{"formula": "Ni2RhFe", "sg": "P4/mmm", "xc": "r2SCAN", "density of states N(E) averaged over approximately EF ± 0.4 eV [states/eV per atom]": 0.607, "spin polarization near the Fermi level [%]": -32.57, "shear modulus (VRH average) [GPa]": 103.9, "E_Hill [GPa]": 269.0, "second-order elastic constant C11 [GPa]": 295.1, "second-order elastic constant C12 [GPa]": 197.4}
{"formula": "TaHfSe3Te", "sg": "P3m1", "xc": "HSE03", "density of states N(E) averaged over approximately EF ± 0.4 eV [states/eV per atom]": 0.326}
{"formula": "Cu2ScCaGe2", "sg": "P-3m1", "case": "neutral Cu antisite on the Sc site (CuSc), 24 atoms per supercell", "xc": "PBEsol", "density of states N(E) averaged over approximately EF ± 0.4 eV [states/eV per atom]": 0.399}
{"formula": "Ni2BaSi", "sg": "P63/mmc", "case": "neutral Si-site vacancy (VSi), 32 atoms per supercell", "xc": "HSE06", "density of states N(E) averaged over approximately EF ± 0.4 eV [states/eV per atom]": 0.490}
{"formula": "Au11AgNb4", "sg": "Cm", "case": "well-separated dopants", "xc": "PBEsol", "density of states N(E) averaged over approximately EF ± 0.4 eV [states/eV per atom]": 0.543, "pair binding energy (negative = bound) [eV]": -0.396}
{"formula": "CoAl4", "sg": "C2/m", "xc": "vdW-DF2", "density of states N(E) averaged over approximately EF ± 0.4 eV [states/eV per atom]": 0.337}
{"formula": "Nb5WCN5", "sg": "Cm", "case": "neutral Nb vacancy (site 1 of 5), 36-atom cell", "xc": "r2SCAN", "density of states N(E) averaged over approximately EF ± 0.4 eV [states/eV per atom]": 0.233}
{"formula": "Co3IrSi2", "sg": "Pmc21", "case": "neutral Co antisite on the Ir site (CoIr), 24 atoms per supercell", "xc": "r2SCAN", "density of states N(E) averaged over approximately EF ± 0.4 eV [states/eV per atom]": 0.603, "spin polarization near the Fermi level [%]": -41.86, "total spin magnetic moment of the cell [μB]": 11.54, "largest atomic spin magnetic moment [μB]": 1.426}
{"formula": "Zr2Sb", "sg": "I4/mmm", "case": "neutral Sb-site vacancy (VSb), 30 atoms per supercell", "xc": "r2SCAN", "density of states N(E) averaged over approximately EF ± 0.4 eV [states/eV per atom]": 0.722}
{"formula": "Nb3Ta5Si6", "sg": "Amm2", "xc": "PBEsol", "density of states N(E) averaged over approximately EF ± 0.4 eV [states/eV per atom]": 0.523, "ΔE_mix vs. I4/mmm Nb4Si3 and I4/mmm Ta4Si3 [meV per atom]": -0.132}
{"formula": "V2CS2", "sg": "P-3m1", "case": "neutral S-on-C antisite, 35-atom cell", "xc": "TM", "density of states N(E) averaged over approximately EF ± 0.4 eV [states/eV per atom]": 0.443}
{"formula": "Nb2AlC MAX phase", "sg": "P63/mmc", "case": "Br substituting for C, 1 in 8", "xc": "HSE06", "density of states N(E) averaged over approximately EF ± 0.4 eV [states/eV per atom]": 0.296}
{"formula": "Ga6N3P2As", "sg": "Pm", "case": "substitutional Cd impurity at the Ga site (CdGa) (site 4 of 6), 1/12 substitution", "xc": "LDA", "density of states N(E) averaged over approximately EF ± 0.4 eV [states/eV per atom]": 0.084}
{"formula": "FeNi6Ge", "sg": "P4/mmm", "xc": "r2SCAN", "density of states N(E) averaged over approximately EF ± 0.4 eV [states/eV per atom]": 0.574, "spin polarization near the Fermi level [%]": -46.53, "largest atomic spin magnetic moment [μB]": 3.265}
{"formula": "PtCu6", "sg": "R-3m", "case": "Au substituting for Pt, 1 in 4", "xc": "HISS", "density of states N(E) averaged over approximately EF ± 0.4 eV [states/eV per atom]": 0.208}
{"formula": "Sn2AuNi3Sb", "sg": "P1", "xc": "HSE06", "density of states N(E) averaged over approximately EF ± 0.4 eV [states/eV per atom]": 0.334}
{"formula": "FeMn", "sg": "P-6m2", "xc": "HSE06", "density of states N(E) averaged over approximately EF ± 0.4 eV [states/eV per atom]": 0.805}
{"formula": "SnW2NbS8", "sg": "P3m1", "case": "neutral S-site vacancy (VS) (site 1 of 8), 36 atoms per supercell", "xc": "rVV10", "density of states N(E) averaged over approximately EF ± 0.4 eV [states/eV per atom]": 0.308}
{"formula": "AlPd6Ba2B", "sg": "C2/m", "xc": "r2SCAN", "density of states N(E) averaged over approximately EF ± 0.4 eV [states/eV per atom]": 0.379}
{"formula": "MoWTa2S8", "sg": "P3m1", "case": "substitutional As impurity at the S site (AsS) (site 6 of 8), 1/32 substitution", "xc": "r2SCAN+D3(BJ)", "density of states N(E) averaged over approximately EF ± 0.4 eV [states/eV per atom]": 0.402}
{"formula": "AlB2-type tantalum diboride", "sg": "P6/mmm", "case": "substitutional Al impurity at the Ta site (AlTa), 25% Al-doped", "xc": "HSE06", "density of states N(E) averaged over approximately EF ± 0.4 eV [states/eV per atom]": 0.227}
{"formula": "Pd9ZrY2", "sg": "P4/mmm", "xc": "PBEsol", "density of states N(E) averaged over approximately EF ± 0.4 eV [states/eV per atom]": 0.445}
{"formula": "ScCu2Al3", "sg": "P6/mmm", "case": "neutral Sc-on-Cu antisite, 36-atom cell", "xc": "HSE06", "density of states N(E) averaged over approximately EF ± 0.4 eV [states/eV per atom]": 0.316}
{"formula": "ZnCuHf4", "sg": "P4/mcc", "xc": "BLYP", "density of states N(E) averaged over approximately EF ± 0.4 eV [states/eV per atom]": 1.148}
{"formula": "elemental tantalum", "sg": "Im-3m", "case": "substitutional Re (ReTa), 1/32 substitution", "xc": "PBEsol", "density of states N(E) averaged over approximately EF ± 0.4 eV [states/eV per atom]": 1.210}
{"formula": "Al6RhBa", "sg": "P4/mmm", "case": "neutral Rh self-interstitial (Rh_{i}), 32 atoms per supercell", "xc": "r2SCAN", "density of states N(E) averaged over approximately EF ± 0.4 eV [states/eV per atom]": 0.375}
{"formula": "PbSnSi6C4Ge4", "sg": "Amm2", "xc": "GFN1-xTB (tight binding)", "density of states N(E) averaged over approximately EF ± 0.4 eV [states/eV per atom]": 0.219, "ΔE_mix vs. Fmm2 SnSi3C2Ge2 and Fmm2 PbSi3C2Ge2 [meV per atom]": 4.806}
{"formula": "Al3Ru8Ti5", "sg": "P2/m", "case": "substitutional Zn impurity at the Al site (ZnAl) (site 2 of 2), 1/6 substitution", "xc": "r2SCAN+SOC", "density of states N(E) averaged over approximately EF ± 0.4 eV [states/eV per atom]": 0.439}
{"formula": "TaW3S8", "sg": "Imm2", "case": "As substituting for S (site 4 of 4), 1 in 16", "xc": "r2SCAN+D3(BJ)-ATM", "density of states N(E) averaged over approximately EF ± 0.4 eV [states/eV per atom]": 0.253}
{"formula": "Ni3Co3V", "sg": "P63/m", "xc": "PBEsol", "density of states N(E) averaged over approximately EF ± 0.4 eV [states/eV per atom]": 1.010, "spin polarization near the Fermi level [%]": -32.39, "shear modulus (VRH average) [GPa]": 110.5, "E_Hill [GPa]": 287.0, "second-order elastic constant C11 [GPa]": 391.3, "second-order elastic constant C12 [GPa]": 178.3}
{"formula": "Pt6HfY", "sg": "P4/mmm", "case": "neutral Y-site vacancy (VY), 32 atoms per supercell", "xc": "BEEF-vdW", "density of states N(E) averaged over approximately EF ± 0.4 eV [states/eV per atom]": 0.649}
{"formula": "Y6AsS5", "sg": "C2/m", "xc": "PBEsol", "density of states N(E) averaged over approximately EF ± 0.4 eV [states/eV per atom]": 0.396, "shear modulus (VRH average) [GPa]": 51.17, "E_Hill [GPa]": 130.9, "highest Γ-point phonon frequency of the simulation cell [1/cm]": 302.1, "ν_VRH": 0.280, "polycrystalline longitudinal sound velocity [km s⁻¹]": 5.735}